DFT results

- francium astatide in Pm-3m, neutral Fr interstitial, 32-site supercell: HSE06 hybrid DFT (remark: doubtful) total spin moment per cell 1 μB